DFT results

We ran DFT-r2SCAN on orthorhombic Mg2RuH4 (space group Cmcm, #63) and found that its E(VB) − E(VB−1) is 0.46 eV.

When Hf2Pd2AlSb (space group I-42d) is calculated with DFT-r2SCAN, the E(VB) − E(VB−1) is 0.00 eV.

We ran r²SCAN+rVV10 on Cs2SnSb2 (space group Ibam) and found that its E(VB) − E(VB−1) is 0.20 eV.

When orthorhombic Na3AlBr6 (space group Cmc2_1, #36) is calculated with r²SCAN+rVV10, the E(VB) − E(VB−1) is 0.05 eV.

We ran DFT-r2SCAN on triclinic KLi3TiO4 (space group P-1, #2) and found that its E(VB) − E(VB−1) is 0.01 eV.

When rhombohedral Na2CaPbCl6 (space group R3, #146) is calculated with r²SCAN+rVV10, the E(VB) − E(VB−1) is 0.68 eV.

We ran DFT-r2SCAN on tetragonal RbKCdO2 (space group I4mm, #107) and found that its E(VB) − E(VB−1) is 0.00 eV.

When AgCdScBr6 (space group P-31c) is calculated with r²SCAN+rVV10, the E(VB) − E(VB−1) is 0.00 eV.